Computed values

## C₂₂H₁₂S₂ (space group #1)
mTASK results
computed E_gap: 1.71 eV

## CZTS (space group #42)
GW (G₀W₀@r²SCAN) results
computed E_gap: 0.55 eV

## Zr3TiSe2Te6 (space group P2/m)
HSE06+D3(BJ) results
computed E_gap: 0.00 eV

## MoAu7 (space group P-6m2)
HSE06 results
computed E_gap: 0.00 eV

## TiNiC2 (space group P4/nmm)
HSE06 results
computed E_gap: 0.00 eV

## V₂SnS₄Se₂ (space group #156)
rMS-RPBEl results
computed E_gap: 0.00 eV

## TaW₃Se₈ (space group #44)
LDA results
computed E_gap: 0.00 eV

## Zr₆Ge₂N (space group #162), -1% equibiaxial strain in (112̄0)
MS-B86bl results
computed E_gap: 0.00 eV

## Rb₃RhClF₅ (space group #8)
HSE06 results
computed E_gap: 4.27 eV

## CoCuAs (space group F-43m)
rSCAN results
computed E_gap: 0.00 eV

## NiAs-type magnesium telluride, +1.5% equibiaxial strain in (0001)
AM05 results
computed E_gap: 0.68 eV
measured: unstrained MgTe (phase not stated): band gap 3.49 eV

## Sr₃TiFe₂O₉ (space group #123)
TM results
computed E_gap: 0.00 eV

## B19 TiPt (space group Pmma), +1% biaxial strain in the (100) plane
OFR2 results
computed E_gap: 0.00 eV

## NbIrCo (space group P63/mmc)
HSE06 results
computed E_gap: 0.00 eV

## C₂H₆Cl₅TaS (space group #36)
r²SCAN+rVV10 results
computed E_gap: 2.74 eV

## Zr4S2Se5Te (space group P3m1), -1.5% biaxial strain in the (0001) plane
HSE06+D3(BJ) results
computed E_gap: 0.00 eV